DFT results

According to transition-state theory on rev-vdW-DF2//r²SCAN+rVV10 (no better than guessing on published processes), the initial uptake of HfCl4 after the inhibitor iodoethane (100 Pa; a layer with a one-molecule gap in each cell wherever it stays) on bare W(110) versus amorphous Si3N4 with surface densities of 4.3 nm⁻² NH2 and 4.3 nm⁻² NH (P_prec = 10 Pa) (remark: this method missed its lab check on sticking probabilities; first steps on ideal surfaces, not a film's selectivity; one patch of a glass that a learned potential made; the slab has a lower form; this approach missed its lab check on selectivity; uptake on Si3N4 may be too high; uptake on W(110) may be too high) has a log10 of the uptake rate on W(110) over that on Si3N4 (150 °C) of 0.0 and a log10 of the uptake rate on W(110) over that on Si3N4 (250 °C) of -0.2.